{"compound": "ZnGaAlS4", "space_group": "I-4", "system": "Bi substituting for Zn, 1 in 5", "method": "PBEsol+D3(BJ)", "calculated largest gap near E_F [eV]": 1.746, "calculated energy separation between the highest filled and lowest empty states [eV]": 0.198}
{"compound": "Zn3BeSe4", "space_group": "P-43m", "system": "Ga-on-Zn substitution (GaZn), 1 in 12", "method": "DD-r2SCANH", "calculated largest gap near E_F [eV]": 2.022, "calculated energy separation between the highest filled and lowest empty states [eV]": 0.627, "total spin magnetic moment of the cell [μB]": 1, "largest single-site spin moment (m_max) [μB]": 0.271}
{"compound": "In4P3As", "space_group": "P3m1", "method": "PBEsol+D3(BJ)", "calculated largest gap near E_F [eV]": 0.284, "calculated energy separation between the highest filled and lowest empty states [eV]": 0.284}
{"compound": "K2AsHF6", "space_group": "P1", "system": "neutral F vacancy (site 2 of 6), 30-atom cell", "method": "HSE06", "calculated largest gap near E_F [eV]": 2.803, "calculated energy separation between the highest filled and lowest empty states [eV]": 2.803, "total spin magnetic moment of the cell [μB]": 1, "largest single-site spin moment (m_max) [μB]": 0.203}
{"compound": "CuAuK4As2", "space_group": "C2/m", "system": "Mg-on-Au substitution (MgAu), 1 in 4", "method": "r2SCAN50", "remark": "doubtful: the cell isn't fully relaxed", "calculated largest gap near E_F [eV]": 2.135, "calculated energy separation between the highest filled and lowest empty states [eV]": 0.000, "total spin magnetic moment of the cell [μB]": 0.750, "largest single-site spin moment (m_max) [μB]": 0.056}
{"compound": "Ag2SiS3", "space_group": "Cc", "system": "Pt-on-Ag substitution (PtAg) (site 1 of 2), 1 in 12", "method": "HSE06", "remark": "doubtful", "calculated largest gap near E_F [eV]": 1.288}
{"compound": "Cd4Zn3S4Se3", "space_group": "R3m", "system": "P substituting for S (site 3 of 4), 1 in 12", "method": "B3PW91", "remark": "doubtful", "calculated largest gap near E_F [eV]": 1.555, "total spin magnetic moment of the cell [μB]": 0.000, "largest single-site spin moment (m_max) [μB]": 0.000}
{"compound": "ZrHfSSe3", "space_group": "P3m1", "method": "HSE06+D3(BJ)", "calculated largest gap near E_F [eV]": 0.959, "calculated energy separation between the highest filled and lowest empty states [eV]": 0.959}